Calculated properties

r2SCAN predicts that Ca<sub>2</sub>PtCu<sub>2</sub> (space group Immm, orthorhombic) has a unscreened plasma energy of free electrons of 5.09 eV, a least unscreened plasma energy over polarisations of 4.04 eV, a lowest plasmon of 8.72 eV, a plasmonic quality −ε1/ε2 at 633 nm of 0.51, a sunlight absorbed by an opaque piece of 42 % and a daylight through a 10 nm film of 44 %.

r2SCAN predicts that YGaAl4 (space group Immm) has a unscreened plasma energy of free electrons of 6.12 eV, a least unscreened plasma energy over polarisations of 5.71 eV, a lowest plasmon of 14.61 eV, a plasmonic quality −ε1/ε2 at 633 nm of 0.50, a sunlight absorbed by an opaque piece of 26 % and a daylight through a 10 nm film of 11 %.

r2SCAN gives ordered Sr<sub>0.25</sub>Ca<sub>0.75</sub>Ag<sub>2</sub> (space group R3m, rhombohedral) a unscreened plasma energy of free electrons of 4.18 eV, a least unscreened plasma energy over polarisations of 4.11 eV, a lowest plasmon of 8.48 eV, a plasmonic quality −ε1/ε2 at 633 nm of 2.8, a sunlight absorbed by an opaque piece of 19 % and a daylight through a 10 nm film of 59 %.

r2SCAN gives Ba<sub>2</sub>Au<sub>7</sub>Ge (space group P-4m2, tetragonal) a unscreened plasma energy of free electrons of 3.66 eV, a least unscreened plasma energy over polarisations of 2.08 eV, a plasmonic quality −ε1/ε2 at 633 nm of 0.21, a sunlight absorbed by an opaque piece of 42 %, a daylight through a 10 nm film of 25 % and a width of hyperbolic range of 0.00 eV.

r2SCAN gives InGa2Sn2 (space group I4/mmm) a unscreened plasma energy of free electrons of 6.01 eV, a least unscreened plasma energy over polarisations of 4.11 eV, a lowest plasmon of 12.76 eV, a plasmonic quality −ε1/ε2 at 633 nm of 0.34, a sunlight absorbed by an opaque piece of 27 % and a daylight through a 10 nm film of 9 %.

r2SCAN gives HfVSi (space group Pnma) a unscreened plasma energy of free electrons of 3.20 eV, a least unscreened plasma energy over polarisations of 2.52 eV, a lowest plasmon of 19.28 eV, a sunlight absorbed by an opaque piece of 46 %, a daylight through a 10 nm film of 24 % and a width of hyperbolic range of 0.00 eV.

r2SCAN+rVV10 gives Y<sub>3</sub>Bi<sub>2</sub>Te (space group P-3m1, trigonal) a unscreened plasma energy of free electrons of 3.69 eV, a least unscreened plasma energy over polarisations of 3.41 eV, a lowest plasmon of 15.25 eV, a sunlight absorbed by an opaque piece of 61 %, a daylight through a 10 nm film of 36 % and a width of hyperbolic range of 0.00 eV.

r2SCAN+rVV10 gives CsTl<sub>5</sub>Bi<sub>2</sub> (space group Immm, orthorhombic) a unscreened plasma energy of free electrons of 2.95 eV, a least unscreened plasma energy over polarisations of 2.88 eV, a lowest plasmon of 9.51 eV, a sunlight absorbed by an opaque piece of 46 %, a daylight through a 10 nm film of 21 % and a width of hyperbolic range of 0.00 eV.

r2SCAN gives La<sub>3</sub>Mg<sub>7</sub>Pd<sub>4</sub> (space group C2/m, monoclinic) a unscreened plasma energy of free electrons of 3.34 eV, a least unscreened plasma energy over polarisations of 2.38 eV, a lowest plasmon of 11.21 eV, a plasmonic quality −ε1/ε2 at 633 nm of 0.72, a sunlight absorbed by an opaque piece of 33 % and a daylight through a 10 nm film of 34 %.

r2SCAN gives NaBa<sub>3</sub>Os<sub>2</sub>O<sub>9</sub> (space group P6<sub>3</sub>/mmc, hexagonal) a unscreened plasma energy of free electrons of 0.55 eV, a least unscreened plasma energy over polarisations of 0.46 eV, a lowest plasmon of 0.45 eV, a width of clear window above plasmon of 0.74 eV, a sunlight absorbed by an opaque piece of 78 % and a daylight through a 10 nm film of 62 %.

r2SCAN gives CaYMgGa (space group F-43m) a unscreened plasma energy of free electrons of 3.03 eV, a lowest plasmon of 11.10 eV, a sunlight absorbed by an opaque piece of 42 %, a daylight through a 10 nm film of 21 % and a mean interband ε2 from 800 to 2500 nm of 32.

r2SCAN predicts that Tl<sub>3</sub>WO<sub>7</sub> (space group Cmcm, orthorhombic) has a unscreened plasma energy of free electrons of 1.70 eV, a least unscreened plasma energy over polarisations of 0.55 eV, a lowest plasmon of 5.75 eV, an interband onset of 0.81 eV, a sunlight absorbed by an opaque piece of 75 % and a daylight through a 10 nm film of 74 %.

r2SCAN predicts that antiperovskite Ni<sub>3</sub>CuN has a unscreened plasma energy of free electrons of 3.95 eV, a lowest plasmon of 12.33 eV, a plasmonic quality −ε1/ε2 at 633 nm of 0.14, a sunlight absorbed by an opaque piece of 46 %, a daylight through a 10 nm film of 49 % and a mean interband ε2 from 800 to 2500 nm of 34.

r2SCAN predicts that Mg5Zr (space group C2/m) has a unscreened plasma energy of free electrons of 4.23 eV, a least unscreened plasma energy over polarisations of 3.44 eV, a lowest plasmon of 12.39 eV, a plasmonic quality −ε1/ε2 at 633 nm of 0.45, a sunlight absorbed by an opaque piece of 31 % and a daylight through a 10 nm film of 18 %.

r2SCAN gives MgCo<sub>3</sub>B<sub>2</sub> (space group P6/mmm, hexagonal) a unscreened plasma energy of free electrons of 3.87 eV, a least unscreened plasma energy over polarisations of 3.61 eV, a lowest plasmon of 16.87 eV, a plasmonic quality −ε1/ε2 at 633 nm of 0.21, a sunlight absorbed by an opaque piece of 47 % and a daylight through a 10 nm film of 38 %.

r2SCAN predicts that Mg6PdSn (space group P4/mmm) has a unscreened plasma energy of free electrons of 6.04 eV, a least unscreened plasma energy over polarisations of 5.81 eV, a lowest plasmon of 12.83 eV, a plasmonic quality −ε1/ε2 at 633 nm of 0.91, a sunlight absorbed by an opaque piece of 25 % and a daylight through a 10 nm film of 20 %.

r2SCAN predicts that Ca<sub>3</sub>MgSn<sub>12</sub> (space group P4/mmm, tetragonal) has a unscreened plasma energy of free electrons of 4.90 eV, a lowest plasmon of 13.15 eV, a plasmonic quality −ε1/ε2 at 633 nm of 1.8, a sunlight absorbed by an opaque piece of 16 %, a daylight through a 10 nm film of 18 % and a width of hyperbolic range of 0.00 eV.

r2SCAN+rVV10 gives ZrI3 (space group P63/mcm) a unscreened plasma energy of free electrons of 2.24 eV, a least unscreened plasma energy over polarisations of 0.76 eV, a lowest plasmon of 1.55 eV, a width of clear window above plasmon of 1.43 eV, a sunlight absorbed by an opaque piece of 74 % and a daylight through a 10 nm film of 88 %.

r2SCAN predicts that La<sub>2</sub>Ni<sub>5</sub>Zn<sub>2</sub> (space group R-3m, rhombohedral) has a unscreened plasma energy of free electrons of 2.73 eV, a least unscreened plasma energy over polarisations of 2.67 eV, a lowest plasmon of 12.64 eV, a plasmonic quality −ε1/ε2 at 633 nm of 0.37, a sunlight absorbed by an opaque piece of 37 % and a daylight through a 10 nm film of 24 %.

r2SCAN gives Mg<sub>8</sub>Zn<sub>2</sub>In (space group C2/m, monoclinic) a unscreened plasma energy of free electrons of 5.65 eV, a least unscreened plasma energy over polarisations of 5.39 eV, a lowest plasmon of 11.25 eV, a plasmonic quality −ε1/ε2 at 633 nm of 1.5, a sunlight absorbed by an opaque piece of 17 % and a daylight through a 10 nm film of 18 %.

r2SCAN gives Sr<sub>3</sub>Mg<sub>9</sub>Ag<sub>2</sub> (space group Immm, orthorhombic) a unscreened plasma energy of free electrons of 4.38 eV, a least unscreened plasma energy over polarisations of 3.66 eV, a lowest plasmon of 9.61 eV, a plasmonic quality −ε1/ε2 at 633 nm of 1.6, a sunlight absorbed by an opaque piece of 22 % and a daylight through a 10 nm film of 43 %.

r2SCAN gives La<sub>4</sub>NSeS<sub>2</sub> (space group P2/m, monoclinic) a unscreened plasma energy of free electrons of 3.01 eV, a least unscreened plasma energy over polarisations of 2.64 eV, a lowest plasmon of 2.06 eV, a width of clear window above plasmon of 0.00 eV, a plasmonic quality −ε1/ε2 at 633 nm of 0.51 and a sunlight absorbed by an opaque piece of 52 %.

r2SCAN gives CaScCu<sub>2</sub>Ga<sub>2</sub> (space group P-3m1, trigonal) a unscreened plasma energy of free electrons of 4.43 eV, a least unscreened plasma energy over polarisations of 3.70 eV, a lowest plasmon of 13.17 eV, a sunlight absorbed by an opaque piece of 47 %, a daylight through a 10 nm film of 29 % and a width of hyperbolic range of 0.02 eV.

r2SCAN gives Fe3Co4Ga (space group P4/mmm) a unscreened plasma energy of free electrons of 5.74 eV, a least unscreened plasma energy over polarisations of 5.62 eV, a lowest plasmon of 16.10 eV, a plasmonic quality −ε1/ε2 at 633 nm of 0.11, a sunlight absorbed by an opaque piece of 39 % and a daylight through a 10 nm film of 19 %.